r2SCAN predicts that Hf3Te2 (#139) has a density of 10.20 g/cm³, an energy above competing phases of -41 meV/atom, a cohesive energy of 5.42 eV/atom and a states at Fermi level of 0.37 per eV per atom.